Computed values

crystal & space group & functional & hyperbolic bandwidth [eV] & mean ε2 over 800–2500 nm (interband only, no Drude term) \\
\hline
Sc$_{3}$NiAl$_{5}$ & P-62m & r2SCAN meta-GGA & 0.00 & 32 \\
Ba$_{2}$Pd$_{4}$Sn$_{3}$Sb & P-4m2 & r2SCAN meta-GGA & 0.00 & 36 \\